interstitial oxygen in amorphous InGaZnO$_{4}$, at a site where it rests at charge 0 as a peroxide ion, with O bonded to Ga at 1.86 Å, Ga at 2.25 Å, and O bonded to Zn at 1.92 Å, Fermi level at the conduction band minimum, against ½O2 by DFT (r2SCAN) (remark: a learned potential made the glass; not checked against measurements, and a related check on crystals missed; a single hole may be bound too weakly; one site in one model; includes a lasting rearrangement of the glass) => defect formation energy, q = -1 -0.41 eV
Al(N(CH3)2)2Cp adsorbed on Al/Ni-terminated NiAl(110) by rev-vdW-DF2 (remark: this method missed its lab check) => formation energy relative to gas-phase Al(N(CH$_{3}$)$_{2}$)2Cp -2.49 eV, E$_{f}$ (vs. Al(s), CH$_{4}$(g), NH$_{3}$(g), H$_{2}$(g)) 6.73 eV
CH$_{3}$C(O)O/Mo(110) by r2SCAN+rVV10//rev-vdW-DF2 (remark: the same calculation in rev-vdW-DF2 missed its lab check) => energy of formation from CH$_{4}$(g), H$_{2}$O(g) and H$_{2}$(g) 0.25 eV
Ta(N(CH3)2)2(NH2) adsorbed on N-terminated ε-TaN(10-11) by RPBE//rev-vdW-DF2 (remark: the same calculation in rev-vdW-DF2 missed its lab check) => E$_{f}$ (vs. Ta(s), CH$_{4}$(g), NH$_{3}$(g), H$_{2}$(g)) 2.37 eV
Rh(cyclo[CCHCHCHCH]) on the Rh(111) surface by r2SCAN+rVV10//rev-vdW-DF2 (remark: the same calculation in rev-vdW-DF2 missed its lab check; the slab's lower magnetic state isn't used) => energy of formation from Rh(s), CH$_{4}$(g) and H$_{2}$(g) 6.02 eV
cyclo-CH$_{2}$CH$_{2}$CH$_{2}$CH$_{2}$CH$_{2}$CH adsorbed on Ru(10$\bar{1}$5) by r2SCAN+rVV10//rev-vdW-DF2 (remark: the same calculation in rev-vdW-DF2 missed its lab check) => formation energy referenced to gas-phase CH$_{4}$ and H$_{2}$ 3.60 eV
surface-bound Ir(CH$_{2}$CHCH$_{2}$)(CH$_{2}$CCH$_{2}$) on IrSi (011) in the b < a < c axis setting, Si-terminated by r2SCAN+rVV10//rev-vdW-DF2 (remark: the same calculation in rev-vdW-DF2 missed its lab check) => energy of formation from Ir(s), CH$_{4}$(g) and H$_{2}$(g) 5.12 eV
C2H5 adsorbed on Pt(111) by r2SCAN+rVV10//rev-vdW-DF2 (remark: the same calculation in rev-vdW-DF2 missed its lab check) => formation energy referenced to gas-phase CH$_{4}$ and H$_{2}$ 0.66 eV